With r2SCAN, we obtain for tetragonal Hf-Zr-Pt compound Hf2ZrPt [P4/mmm, tetragonal] an imaginary part of the dielectric constant due to interband transitions at 0.5 eV of 90, an imaginary part of the dielectric constant due to interband transitions at 0.75 eV of 61, an imaginary part of the dielectric constant due to interband transitions at 1 eV of 38, an imaginary part of the dielectric constant due to interband transitions at 1.25 eV of 29, an imaginary part of the dielectric constant due to interband transitions at 1.5 eV of 31 and an imaginary part of the dielectric constant due to interband transitions at 2 eV of 24.
With r2SCAN, we obtain for Mn3Al [I4/mmm] an imaginary part of the dielectric constant due to interband transitions at 0.5 eV of 63, an imaginary part of the dielectric constant due to interband transitions at 0.75 eV of 47, an imaginary part of the dielectric constant due to interband transitions at 1 eV of 29, an imaginary part of the dielectric constant due to interband transitions at 1.25 eV of 22, an imaginary part of the dielectric constant due to interband transitions at 1.5 eV of 20 and an imaginary part of the dielectric constant due to interband transitions at 2 eV of 21.
Calculations on tetragonal TbNi10Si2 (terbium nickel silicide) [P4/nmm, tetragonal] with r2SCAN yield an imaginary part of the dielectric constant due to interband transitions at 0.5 eV of 91, an imaginary part of the dielectric constant due to interband transitions at 0.75 eV of 65, an imaginary part of the dielectric constant due to interband transitions at 1 eV of 46, an imaginary part of the dielectric constant due to interband transitions at 1.25 eV of 34, an imaginary part of the dielectric constant due to interband transitions at 1.5 eV of 28 and an imaginary part of the dielectric constant due to interband transitions at 2 eV of 23.
Calculations on cubic Y-Sc-Ru-Ir compound YScRuIr [F-43m, cubic] with r2SCAN yield an imaginary part of the dielectric constant due to interband transitions at 0.5 eV of 46, an imaginary part of the dielectric constant due to interband transitions at 0.75 eV of 22, an imaginary part of the dielectric constant due to interband transitions at 1 eV of 22, an imaginary part of the dielectric constant due to interband transitions at 1.25 eV of 22, an imaginary part of the dielectric constant due to interband transitions at 1.5 eV of 19 and an imaginary part of the dielectric constant due to interband transitions at 2 eV of 10.
Calculations on tetragonal Fe-Pd-Cu compound Fe2Pd3Cu [P4/mmm, tetragonal] with r2SCAN yield an imaginary part of the dielectric constant due to interband transitions at 3 eV of 13 and an imaginary part of the dielectric constant due to interband transitions at 5 eV of 5.6.
With r2SCAN, we obtain for tetragonal Ti-Ru-Pd compound Ti5RuPd4 [P4/mmm, tetragonal] an imaginary part of the dielectric constant due to interband transitions at 0.5 eV of 147, an imaginary part of the dielectric constant due to interband transitions at 0.75 eV of 59, an imaginary part of the dielectric constant due to interband transitions at 1 eV of 34, an imaginary part of the dielectric constant due to interband transitions at 1.25 eV of 21, an imaginary part of the dielectric constant due to interband transitions at 1.5 eV of 17 and an imaginary part of the dielectric constant due to interband transitions at 2 eV of 15.
With r2SCAN, we obtain for ScZrAuIn [P4mm] an imaginary part of the dielectric constant due to interband transitions at 0.5 eV of 76, an imaginary part of the dielectric constant due to interband transitions at 0.75 eV of 51, an imaginary part of the dielectric constant due to interband transitions at 1 eV of 32, an imaginary part of the dielectric constant due to interband transitions at 1.25 eV of 21, an imaginary part of the dielectric constant due to interband transitions at 1.5 eV of 18 and an imaginary part of the dielectric constant due to interband transitions at 2 eV of 14.
With r2SCAN, we obtain for monoclinic La-Au-Zn compound LaAu3Zn9 [C2/m, monoclinic] an imaginary part of the dielectric constant due to interband transitions at 3 eV of 9.3 and an imaginary part of the dielectric constant due to interband transitions at 5 eV of 6.0.
Calculations on cubic Hf-Mn-Sn compound HfMn4Sn [F-43m, cubic] with r2SCAN yield an imaginary part of the dielectric constant due to interband transitions at 3 eV of 16 and an imaginary part of the dielectric constant due to interband transitions at 5 eV of 8.7.
With r²SCAN+rVV10, we obtain for tetragonal PoSe5Tl4 [I4/m, tetragonal] an imaginary part of the dielectric constant due to interband transitions at 0.5 eV of 58, an imaginary part of the dielectric constant due to interband transitions at 0.75 eV of 27, an imaginary part of the dielectric constant due to interband transitions at 1 eV of 19, an imaginary part of the dielectric constant due to interband transitions at 1.25 eV of 13, an imaginary part of the dielectric constant due to interband transitions at 1.5 eV of 18 and an imaginary part of the dielectric constant due to interband transitions at 2 eV of 27.
With r2SCAN, we obtain for tetragonal Zr-Pd-Pt compound ZrPdPt2 [P4/mmm, tetragonal] an imaginary part of the dielectric constant due to interband transitions at 0.5 eV of 2.2, an imaginary part of the dielectric constant due to interband transitions at 0.75 eV of 4.8, an imaginary part of the dielectric constant due to interband transitions at 1 eV of 8.5, an imaginary part of the dielectric constant due to interband transitions at 1.25 eV of 15, an imaginary part of the dielectric constant due to interband transitions at 1.5 eV of 22 and an imaginary part of the dielectric constant due to interband transitions at 2 eV of 44.
With r2SCAN, we obtain for orthorhombic Sc-Pd compound ScPd4 [Imma, orthorhombic] an imaginary part of the dielectric constant due to interband transitions at 3 eV of 17 and an imaginary part of the dielectric constant due to interband transitions at 5 eV of 6.7.
Calculations on tetragonal Sc-Mo compound Sc3Mo4 [I4/mmm, tetragonal] with r2SCAN yield an imaginary part of the dielectric constant due to interband transitions at 0.5 eV of 46, an imaginary part of the dielectric constant due to interband transitions at 0.75 eV of 32, an imaginary part of the dielectric constant due to interband transitions at 1 eV of 37, an imaginary part of the dielectric constant due to interband transitions at 1.25 eV of 33, an imaginary part of the dielectric constant due to interband transitions at 1.5 eV of 31 and an imaginary part of the dielectric constant due to interband transitions at 2 eV of 25.
Calculations on monoclinic Sr-Rh-Sn compound Sr2Rh2Sn [C2/c, monoclinic] with r2SCAN yield an imaginary part of the dielectric constant due to interband transitions at 3 eV of 8.4 and an imaginary part of the dielectric constant due to interband transitions at 5 eV of 4.1.
With r2SCAN, we obtain for tetragonal La-Co-Al compound LaCo2Al9 [I41/amd, tetragonal] an imaginary part of the dielectric constant due to interband transitions at 0.5 eV of 90, an imaginary part of the dielectric constant due to interband transitions at 0.75 eV of 54, an imaginary part of the dielectric constant due to interband transitions at 1 eV of 46, an imaginary part of the dielectric constant due to interband transitions at 1.25 eV of 38, an imaginary part of the dielectric constant due to interband transitions at 1.5 eV of 32 and an imaginary part of the dielectric constant due to interband transitions at 2 eV of 28.
Calculations on monoclinic Mg-Ir-Ga compound MgIrGa3 [P21/m, monoclinic] with r2SCAN yield an imaginary part of the dielectric constant due to interband transitions at 0.5 eV of 59, an imaginary part of the dielectric constant due to interband transitions at 0.75 eV of 46, an imaginary part of the dielectric constant due to interband transitions at 1 eV of 44, an imaginary part of the dielectric constant due to interband transitions at 1.25 eV of 31, an imaginary part of the dielectric constant due to interband transitions at 1.5 eV of 32 and an imaginary part of the dielectric constant due to interband transitions at 2 eV of 22.
With r2SCAN, we obtain for tetragonal Sc3Rh5B2 (scandium rhodium boride) [P4/mbm, tetragonal] an imaginary part of the dielectric constant due to interband transitions at 3 eV of 12 and an imaginary part of the dielectric constant due to interband transitions at 5 eV of 13.
Calculations on orthorhombic FeNi3B2 (iron nickel boride) [Fmm2, orthorhombic] with r2SCAN yield an imaginary part of the dielectric constant due to interband transitions at 3 eV of 13 and an imaginary part of the dielectric constant due to interband transitions at 5 eV of 8.0.
With r2SCAN, we obtain for orthorhombic Ta-Nb-Au compound TaNb12Au3 [Pmmm, orthorhombic] an imaginary part of the dielectric constant due to interband transitions at 0.5 eV of 136, an imaginary part of the dielectric constant due to interband transitions at 0.75 eV of 87, an imaginary part of the dielectric constant due to interband transitions at 1 eV of 73, an imaginary part of the dielectric constant due to interband transitions at 1.25 eV of 53, an imaginary part of the dielectric constant due to interband transitions at 1.5 eV of 42 and an imaginary part of the dielectric constant due to interband transitions at 2 eV of 31.
Calculations on Sr2Pt3Zn4Al [P-4m2] with r2SCAN yield an imaginary part of the dielectric constant due to interband transitions at 3 eV of 9.6 and an imaginary part of the dielectric constant due to interband transitions at 5 eV of 5.1.
With r2SCAN, we obtain for tetragonal Mg-Zn-Ga compound Mg12ZnGa3 [P4/mmm, tetragonal] an imaginary part of the dielectric constant due to interband transitions at 3 eV of 7.1 and an imaginary part of the dielectric constant due to interband transitions at 5 eV of 1.2.
With r2SCAN, we obtain for cubic Zr-Ag-Au-Zn compound ZrAgAuZn [F-43m, cubic] an imaginary part of the dielectric constant due to interband transitions at 3 eV of 7.7 and an imaginary part of the dielectric constant due to interband transitions at 5 eV of 15.
Calculations on cubic MnPtSb (manganese platinum antimonide) [F-43m, cubic] with r2SCAN yield an imaginary part of the dielectric constant due to interband transitions at 3 eV of 12 and an imaginary part of the dielectric constant due to interband transitions at 5 eV of 6.9.
Calculations on trigonal MoSSe2TeW [P3m1, trigonal] with r²SCAN+rVV10 yield an imaginary part of the dielectric constant due to interband transitions at 3 eV of 15 and an imaginary part of the dielectric constant due to interband transitions at 5 eV of 14.
Calculations on tetragonal Sc-Cu-Ga compound Sc2CuGa9 [P4/mmm, tetragonal] with r2SCAN yield an imaginary part of the dielectric constant due to interband transitions at 3 eV of 15 and an imaginary part of the dielectric constant due to interband transitions at 5 eV of 7.4.
Calculations on Ca2YRh4Sb3 [P-4m2] with r2SCAN yield an imaginary part of the dielectric constant due to interband transitions at 0.5 eV of 51, an imaginary part of the dielectric constant due to interband transitions at 0.75 eV of 40, an imaginary part of the dielectric constant due to interband transitions at 1 eV of 25, an imaginary part of the dielectric constant due to interband transitions at 1.25 eV of 19, an imaginary part of the dielectric constant due to interband transitions at 1.5 eV of 13 and an imaginary part of the dielectric constant due to interband transitions at 2 eV of 12.
With r2SCAN, we obtain for CaRuIrGa2 [P4/nmm] an imaginary part of the dielectric constant due to interband transitions at 0.5 eV of 54, an imaginary part of the dielectric constant due to interband transitions at 0.75 eV of 49, an imaginary part of the dielectric constant due to interband transitions at 1 eV of 44, an imaginary part of the dielectric constant due to interband transitions at 1.25 eV of 39, an imaginary part of the dielectric constant due to interband transitions at 1.5 eV of 31 and an imaginary part of the dielectric constant due to interband transitions at 2 eV of 20.
With r2SCAN, we obtain for tetragonal As3Ba2GePd4 [P-4m2, tetragonal] an imaginary part of the dielectric constant due to interband transitions at 0.5 eV of 82, an imaginary part of the dielectric constant due to interband transitions at 0.75 eV of 33, an imaginary part of the dielectric constant due to interband transitions at 1 eV of 26, an imaginary part of the dielectric constant due to interband transitions at 1.25 eV of 21, an imaginary part of the dielectric constant due to interband transitions at 1.5 eV of 15 and an imaginary part of the dielectric constant due to interband transitions at 2 eV of 8.4.
Calculations on tetragonal Mn2CuSb3 (manganese copper antimonide) [P-4m2, tetragonal] with r2SCAN yield an imaginary part of the dielectric constant due to interband transitions at 0.5 eV of 77, an imaginary part of the dielectric constant due to interband transitions at 0.75 eV of 67, an imaginary part of the dielectric constant due to interband transitions at 1 eV of 46, an imaginary part of the dielectric constant due to interband transitions at 1.25 eV of 34, an imaginary part of the dielectric constant due to interband transitions at 1.5 eV of 30 and an imaginary part of the dielectric constant due to interband transitions at 2 eV of 20.
Calculations on tetragonal Pd-Au-In compound Pd5AuIn4 [P4/mmm, tetragonal] with r2SCAN yield an imaginary part of the dielectric constant due to interband transitions at 0.5 eV of 41, an imaginary part of the dielectric constant due to interband transitions at 0.75 eV of 30, an imaginary part of the dielectric constant due to interband transitions at 1 eV of 8.8, an imaginary part of the dielectric constant due to interband transitions at 1.25 eV of 12, an imaginary part of the dielectric constant due to interband transitions at 1.5 eV of 12 and an imaginary part of the dielectric constant due to interband transitions at 2 eV of 7.6.
With r2SCAN, we obtain for Ba2GaSn6 [Fm-3m] an imaginary part of the dielectric constant due to interband transitions at 3 eV of 14 and an imaginary part of the dielectric constant due to interband transitions at 5 eV of 4.3.
With r2SCAN, we obtain for monoclinic Ca-In-Ga compound Ca3In2Ga2 [C2/m, monoclinic] an imaginary part of the dielectric constant due to interband transitions at 3 eV of 8.3 and an imaginary part of the dielectric constant due to interband transitions at 5 eV of 6.1.